First-principles data

When a surface Co atom (bonded to 9 Co, and to C of the adsorbate; 0.1 Å above the adsorbate-free surface's top heavy atom; one of 3 alike) beside the adsorbed product of the step GaMe3 → GaMe2* + Me* on bare Co(0001) surface (coverage 1.19 per nm²) is calculated with r2SCAN on r2SCAN+rVV10 geometries (remark: the product may have lower forms), the Bader effective charge of cobalt in the ground state is 0.11 e, the Co Bader charge (core-hole state, incl. hole charge) is -0.01 e, the ground-state local spin moment of Co is 1.81 μB and the local spin moment ms(Co) with the core hole present is 0.49 μB.